isolated neutral Xe–Hf diatomic system, lowest electronic state found, spin-unrestricted / scalar-relativistic r2SCAN / expectation value of S² (0.4 Å apart): 2.01 / expectation value of S² (0.45 Å apart): 1.00 / expectation value of S² (0.5 Å apart): 2.00 / expectation value of S² (0.6 Å apart): 0.00 / expectation value of S² (0.7 Å apart): 0.00 / expectation value of S² (0.8 Å apart): 0.00
isolated neutral F–Al diatomic system, lowest electronic state found, spin-unrestricted / scalar-relativistic r2SCAN / expectation value of S² (1.4 Å apart): 0.00
isolated neutral Fe–Ru diatomic system, lowest electronic state found, spin-unrestricted / scalar-relativistic r2SCAN / expectation value of S² (2 Å apart): 12.08
isolated neutral H–Cs diatomic system, lowest electronic state found, spin-unrestricted / scalar-relativistic r2SCAN / expectation value of S² (0.6 Å apart): 0.00 / expectation value of S² (0.7 Å apart): 0.00 / expectation value of S² (0.8 Å apart): 0.41 / expectation value of S² (0.9 Å apart): 2.00 / expectation value of S² (1 Å apart): 2.00 / expectation value of S² (1.1 Å apart): 2.00
isolated neutral Be–Ba diatomic system, lowest electronic state found, spin-unrestricted / scalar-relativistic r2SCAN / expectation value of S² (0.9 Å apart): 2.01 / expectation value of S² (1 Å apart): 2.01 / expectation value of S² (1.1 Å apart): 2.01 / expectation value of S² (1.2 Å apart): 2.02 / expectation value of S² (1.3 Å apart): 2.02 / expectation value of S² (1.4 Å apart): 2.17
isolated neutral S–Sb diatomic system, lowest electronic state found, spin-unrestricted / scalar-relativistic r2SCAN / expectation value of S² (1.2 Å apart): 0.76 / expectation value of S² (1.3 Å apart): 0.76 / expectation value of S² (1.4 Å apart): 0.76 / expectation value of S² (1.5 Å apart): 0.76 / expectation value of S² (1.6 Å apart): 0.76 / expectation value of S² (1.8 Å apart): 0.76
an isolated pair of neutral O and In atoms, lowest electronic state found, spin-unrestricted / scalar-relativistic r2SCAN / expectation value of S² (0.5 Å apart): 0.75 / expectation value of S² (0.6 Å apart): 0.76 / expectation value of S² (0.7 Å apart): 0.75 / expectation value of S² (0.8 Å apart): 0.75 / expectation value of S² (0.9 Å apart): 0.75 / expectation value of S² (1 Å apart): 0.75
isolated neutral K–Hg diatomic system, lowest electronic state found, spin-unrestricted / scalar-relativistic r2SCAN / expectation value of S² (0.7 Å apart): 0.76 / expectation value of S² (0.8 Å apart): 0.76 / expectation value of S² (0.9 Å apart): 0.76 / expectation value of S² (1 Å apart): 0.76 / expectation value of S² (1.1 Å apart): 0.76 / expectation value of S² (1.2 Å apart): 0.76
isolated neutral Ba–Hf diatomic system, lowest electronic state found, spin-unrestricted / scalar-relativistic r2SCAN / expectation value of S² (1.5 Å apart): 6.01 / expectation value of S² (1.6 Å apart): 6.02 / expectation value of S² (1.8 Å apart): 6.02 / expectation value of S² (2 Å apart): 6.07 / expectation value of S² (2.2 Å apart): 6.02 / expectation value of S² (2.4 Å apart): 6.04
isolated neutral Mg–Ga diatomic system, lowest electronic state found, spin-unrestricted / scalar-relativistic r2SCAN / expectation value of S² (0.2 Å apart): 0.75 / expectation value of S² (0.25 Å apart): 0.76 / expectation value of S² (0.3 Å apart): 0.76 / expectation value of S² (0.35 Å apart): 0.75 / expectation value of S² (0.4 Å apart): 0.75 / expectation value of S² (0.45 Å apart): 0.76
isolated neutral Ne–Kr diatomic system, lowest electronic state found, spin-unrestricted / scalar-relativistic r2SCAN / expectation value of S² (1 Å apart): 0.00 / expectation value of S² (1.1 Å apart): 0.00 / expectation value of S² (1.2 Å apart): 0.00 / expectation value of S² (1.3 Å apart): 0.00 / expectation value of S² (1.4 Å apart): 0.00 / expectation value of S² (1.5 Å apart): 0.00
isolated neutral Ne–Ag diatomic system, lowest electronic state found, spin-unrestricted / scalar-relativistic r2SCAN / expectation value of S² (0.5 Å apart): 0.77 / expectation value of S² (0.6 Å apart): 0.89 / expectation value of S² (0.7 Å apart): 0.76 / expectation value of S² (0.8 Å apart): 0.76 / expectation value of S² (0.9 Å apart): 0.76 / expectation value of S² (1 Å apart): 0.76